First-principles data

## Sc₂Ni₃P₄ in P-4m2, tetragonal
r2SCAN meta-GGA results
volume: 13.9 Å³ per atom

## CaZr(BO3)2 in R-3
r2SCAN meta-GGA results
shear modulus: 59 GPa
Young's modulus: 152 GPa

## Li₂FeAlO₄ in C222₁, orthorhombic
r²SCAN+U results
density: 3.03 g/cm³
energy above competing phases: 44 meV/atom

## La4YTe7 in C2/m, (001) surface
r2SCAN meta-GGA results
remark: on the second side of (001), O next to La, H to Te
energy of H2O's fragments side by side in r2SCAN: -1.06 eV

## minrecordite (CaZn(CO₃)₂), neutral O-site vacancy
r2SCAN meta-GGA results
change of the net moment by a vacancy: 0.00 μB

## KNi3Ge2 in P63/mmc
r2SCAN meta-GGA results
elongation of the equilibrium shape: 1
flatness of the equilibrium shape: 1.82
share of the equilibrium shape on its main form of face: 40 %
mean surface energy of the equilibrium shape: 0.87 J/m²
formation energy of a 5 nm particle: -0.089 eV per atom
sphericity of the equilibrium shape: 0.89

## ZrTa₅C₅ in Cm, monoclinic, (10-1) face
r2SCAN meta-GGA results
surface energy: 2.07 J/m²

## LuNi₂Ge₂ in I4/mmm, tetragonal, (103) face, spin-restricted
r²SCAN+rVV10 results
surface energy: 1.43 J/m²

## Zn₂AlO₂N in Cmc2₁, orthorhombic, neutral Zn-site vacancy, Zn-rich chemical potentials
r2SCAN meta-GGA results
formation energy: 5.08 eV

## SrPt₂O₄ in I4₁/a, tetragonal
r2SCAN meta-GGA results
formation energy: -1.41 eV per atom

## Ba₂Si₅N₈ in Pmn2₁, orthorhombic
HSE06 hybrid DFT results
formation energy: -1.25 eV per atom

## inverse Heusler Fe₂CoGa, dilute Ag impurity
r2SCAN meta-GGA results
heat of solution of Ag: 0.63 eV
heat of solution of Ag at saturation: 0.63 eV
change of volume by one atom of Ag: 7.5 Å³

## Li₂Pt₃B in P4₃32, cubic, (211) face
r2SCAN meta-GGA results
surface energy: 1.46 J/m²

## Mg₂ScSbO₆ in R3, rhombohedral
HSE06 hybrid DFT results
calculated band gap: 5.75 eV

## CaWN₃ in C2/m, monoclinic
an optimally tuned hybrid (PBE-based, with a spin-orbit correction) results
calculated excess of the least direct gap over the band gap, by the optimally tuned hybrid: 0.05 eV

## ZnAlSbTe in Pmn2₁, orthorhombic
r²SCAN+rVV10 results
volume: 28.6 Å³ per atom